Calculations on a $\mathrm{In_{Sn}}$ center in cassiterite (tin(IV) oxide) (charge 0, spin 1/2, about Cs symmetry, nucleus: Sn with 6 O at 2.06 to 2.08 Å, 3.69 Å from the atom with the most spin) with HSE06 (remark: the isotropic part lacks core polarization) yield a principal ¹¹⁹Sn hyperfine coupling constant of smallest magnitude of 10.7 MHz, an intermediate-magnitude principal value of the ¹¹⁹Sn hyperfine tensor of 12.0 MHz and a largest-magnitude ¹¹⁹Sn A-tensor principal component of 12.3 MHz.
Calculations on O$_{3}$ on Ir(111) with 7.8 preadsorbed CO per nm² (slab cell with a surface area of 1.03 nm²) with rev-vdW-DF2 (remark: the layer rearranges into a higher form than its reference, and a lower one may exist; an adsorbed state may be short-lived; it may split as it lands) yield a shortest O–Ir bond length between adsorbate and surface of 2.00 Å and a maximum O–O bond distance in the adsorbate of 1.44 Å.